Simulation summary

Formula & Symmetry & Method & Result \\
\hline
La4CaO6 & No. 12 & r²SCAN & formation enthalpy -3.19 eV/atom \\
ordered K0.5Na0.5Ir2ZnGe2 & No. 51 & a learned potential, on slabs that it relaxed and DFT didn't & weighted surface energy ⟨γ⟩ from the Wulff construction (slabs optimised with an ML potential, not with DFT) 0.44 J/m²; area fraction of the dominant facet family in the Wulff shape (MLIP-relaxed slabs, no DFT relaxation) 77 %; equilibrium morphology flatness from MLFF-optimised slabs without DFT re-optimisation 6.71; elongation of the Wulff construction from slabs optimized with a machine learning interatomic potential but not with DFT 1.04; equilibrium morphology sphericity (slabs optimised by ML potential, not by DFT) 0.54 \\
WSnCu6Se8 & No. 216 & r²SCAN+rVV10 & magnetic moment per atom 0.00 Bohr magnetons per atom \\
AlGaBeSiN4(010) surface & No. 7 & r²SCAN & ionization potential (IP) 5.73 eV \\